a-InGaZnO₄ (low density, 5.24 g/cc), O atom (of a hydroxyl; neighbours Ga at 2.02 Å (which has 5 O), In at 2.06 Å (5 O); H at 0.981 Å; 0.98 Å from the defect) at interstitial H (charge +1; as a hydroxyl; nearest metals Ga at 2.5 Å, Ga at 2.6 Å, Zn at 2.6 Å, In at 2.7 Å and Ga at 2.9 Å) by r2SCAN (remark: such values missed their lab check; a learned potential made the glass; the sign means little, as η is near 1) -> C_Q (e²qQ/h) of ¹⁷O -5.30 MHz, quadrupole asymmetry parameter η 0.92
SiO2 on 4H-SiC(11-20), C vacancy (charge -2; 3.8 Å into the 4H-SiC from the interface; nearest its centre are Si at 1.2 Å, Si at 1.8 Å and Si at 1.9 Å) in a stack by PBEsol on HSE06 geometries (remark: atoms' shifts narrowly missed their lab check; one small model of the interface) -> initial-state Si 2p BE with the defect minus that without it, for one atom 3.5 Å from the defect center -0.78 eV
Si-doped rocksalt AlN with Si on 6.25% of cation sites and charge-compensating cation vacancies on 2.08%, fully relaxed Al₄₄Si₃N₄₈ supercell, one special quasi-random structure by r2SCAN+rVV10 -> mean Al charge state from Bader partitioning, positive for electron loss 2.55 e, mean Si charge state from Bader partitioning, positive for electron loss 3.16 e, mean N charge state from Bader partitioning, positive for electron loss -2.53 e
atomic F on the (101̄0) surface of GaN whose topmost Ga and N atoms each carry one NH₂ and one H, respectively, adsorbate surface density 1.01 × 10¹⁸ m⁻² by rev-vdW-DF2//r2SCAN+rVV10 (remark: not checked against measurements; at best metastable, as a reacted form is lower in r2SCAN+rVV10) -> electronic adsorption energy ΔE_ads, exothermic negative -2.71 eV, adsorption energy referenced to half a gas-phase F₂ molecule -1.53 eV
wurtzite InN in P63mc, interstitial H, charge +1, no free-carrier scattering, 1e20 defects/cm³, 300 K, relaxation-time approximation by r2SCAN + T-matrix and Boltzmann transport (remark: this method missed its lab check on dopants that give free carriers; the defect's scattering is probably a little low; rough, as an atom is too loosely held to be harmonic) -> 50% accumulation frequency of the lattice thermal conductivity 1.8 THz, phonon mean free path at 50% cumulative thermal conductivity 250 nm
the gas-phase reaction WF6 + cyclo[OSiH2OSiH2OSiH2OSiH2] → W(OSiH2OSiH2OSiH2OSiH2F)F5, second reactant: a molecular model of a siloxane ring of four Si; surface modeled: silica by transition-state theory with Eckart tunneling on ωB97M-V//ωB97X-D3(BJ) (remark: not checked against measurements; part of the path wasn't followed, so the barrier may be higher) -> log10 k_HPL at 100 °C (k in cm³/molecule/s) -26.3, log10 k_HPL at 200 °C (k in cm³/molecule/s) -24.0, log10 k_HPL at 300 °C (k in cm³/molecule/s) -22.5, log10 k_HPL at 400 °C (k in cm³/molecule/s) -21.5
H(ads) on Mo(110) predosed with I to 6.2 atoms per nm², 1.12 nm² of surface per periodic cell by r2SCAN+rVV10//rev-vdW-DF2 (remark: the same calculation in rev-vdW-DF2 missed its lab check on clean surfaces) -> E_f [reference species: H₂(g)] -0.72 eV, E_ads − E_ads(clean surface), positive if weaker 0.10 eV
iodine atom replacing sulfur in a free-standing 2H-WS₂ monolayer by r2SCAN+rVV10 (remark: a further charge may be stable) -> thermodynamically stable charge state with the Fermi level at mid-gap 1 e
amorphous SiO2 with 4.1 OH per nm², methoxo(methyl)bis(methylcyclopentadienyl)hafnium adsorbed on a full inhibitor layer of bis(dimethylamino)dimethylsilane (bound by SiMe2(NMe2)2 + H* → SiC4H12N* + C2H7N; 2.1 per nm²), 1.45 nm² cell by transition-state theory on optB88-vdW//r2SCAN+rVV10 (remark: not checked against measurements; one patch of a glass that a learned potential made; the slab has a lower form; with estimated vibrations) -> Ea(molecular desorption, 250 °C) in the Arrhenius rate law 1.17 eV, log10 of the molecular desorption rate constant in s⁻¹ at 150 °C 4.8, log10 of the molecular desorption rate constant in s⁻¹ at 250 °C 7.5, log10 of the molecular desorption rate constant in s⁻¹ at 350 °C 9.3
gas-phase dissociation PtMe(cod) → PtMe + cod, cod: 1,5-cyclooctadiene by ωB97M-V//ωB97X-D3(BJ) (remark: not checked against measurements) -> D_0 2.03 eV
aqueous conversion of [Mn(NO3)(OH)(H2O)4] (octahedral, sextet, ligand bound by 1 O) to [Mn(NO3)(OH)(H2O)2] (trigonal bipyramidal, sextet, ligand bound by 2 O), balanced by liquid water; ligand, in any protonation state: nitrate by ωB97M-V/SMD//B3LYP-D4 with no outer waters (remark: not checked against measurements) -> standard Gibbs free energy change at 25 °C 2.0 kJ/mol
sphalerite-structure AlN:(Mg,Zr) with 12.5 at.% Mg and 12.5 at.% Zr relative to all cations, fully relaxed Al₃₆Mg₆Zr₆N₄₈ supercell, one special quasi-random structure by HSE06 on r2SCAN+rVV10 geometries (remark: not checked against measurements) -> energy referenced to the wurtzite polymorph 60.9 meV per formula unit
HfSiO4 in I41/amd, Mo on Hf's site by r2SCAN with HSE06 band edges (remark: less sure for a partly filled d or f shell; the host's gap may be too narrow) -> trap level Et − Ev (+2/+1) 1.95 eV, trap depth Ec − Et (+2/+1) 5.30 eV, trap level Et − Ev (+1/0) 3.11 eV, trap depth Ec − Et (+1/0) 4.13 eV, trap level Et − Ev (0/-1) 4.40 eV, trap depth Ec − Et (0/-1) 2.84 eV
step in which adsorbed CH₃CH and adsorbed O react to give adsorbed CH₂CH and adsorbed OH on Co(0001) by rev-vdW-DF2 (remark: not checked against measurements) -> ΔrE for separately adsorbed species 0.18 eV
the second transition state in the aqueous cleavage of the Hf-O bond of Hf(OH)3-OHf(OH)3 (a cluster model of HfO2) by H2O2 (keeping its O-O bond), 3 further explicit waters, etchant at 1 mol/L, a path on which the metal first binds the new group; at this point: H transfer by ωB97M-V/SMD//B3LYP-D4 -> Hf–O(leaving group) Wiberg bond index 0.45, intrinsic atomic orbital partial charge on the central hafnium atom 1.72 e, q_IAO(leaving O) -0.82 e
Y-doped wurtzite GaN with Y on 8.33% of cation sites, -2% biaxially strained (0001) film, disorder represented by a single Ga₄₄Y₄N₄₈ SQS, concerted polarization flip through the flat-layered hexagonal structure by LDA -> c-axis spontaneous polarization, half the polarization change on switching 138.8 μC/cm2